compound & space group & system & method & remark & result \\
\hline
monoclinic indium gallium zinc oxide InGaZnO$_{4}$ & P2/m & point defect $\mathrm{Ag_{Ga}}$, ordered-cation model, ground-state structure for each q & r²SCAN & the supercell may bias an open shell's anisotropy; not checked against measurements & dΔE_f/dε for (001) in-plane biaxial strain (positive in tension), q = -1, ε$_{F}$ = 0 at the VBM -181 meV/%; rate of change of formation energy with axial tensile strain, stress applied along [100] only, charge -1, electron chemical potential at the valence band maximum -31 meV/% \\
baddeleyite-type HfO$_{2}$ & - & $\mathrm{V_{O}}$–$\mathrm{H_{i}}$ pair, global-minimum configuration found for each charge state & DD-r2SCAN & the supercell may bias an open shell's anisotropy; not checked against measurements & dΔE_f/dε for (001) in-plane biaxial strain (positive in tension), q = -2, ε$_{F}$ = 0 at the VBM -138 meV/%; rate of change of formation energy with axial tensile strain, stress applied along [100] only, charge -2, electron chemical potential at the valence band maximum -124 meV/% \\